DFT results

- monoclinic Si5C3Ge2 [#8], neutral Ge_Si (site 1 of 5), 30-site supercell, all Δμ = 0 relative to the elemental phases: r2SCAN+rVV10 (remark: doubtful: it includes the strain energy of another functional's geometry) formation energy E_f 0.56 eV